Simulation summary

HfSnCl6 in P312, no. 149 by r2SCAN+rVV10 → net spin moment 0.00 μB per atom
sodium orthoborate in Cmc21, no. 36 by r²SCAN → mass density 2.56 g/cc, energy above the convex hull of competing phases -71 meV atom⁻¹, cohesive energy of the solid 4.70 eV/atom